[r²SCAN+rVV10] amorphous Ta2O5 with 4.7 OH per nm², band of the bend of OH bonded to two Ta (the lower in wavenumber of 2 such; one mode per cell), 1.3 nm² cell (remark: not checked against measurements; one small patch, and a learned potential made the glass): IR intensity per cell from the dynamic dipole normal to the surface = 32 km/mol